formula & space group & method & hole effective mass mh* harmonically averaged over directions [m_0] & isotropic shear modulus μ (Hill approximation) [GPa] & aggregate Young's modulus Y (VRH) [GPa] & elastic constant C11 [GPa] & elastic constant C12 [GPa] \\
\hline
sodium beryllium phosphide NaBeP & P4/nmm, tetragonal & PBEsol & 0.360 & 38.14 & 92.32 & 137.4 & 22.67 \\